DFT results

BiGaSeO6 (P312)
functional: GGA-PBEsol
average volume per atom: 12.0 Å^3/atom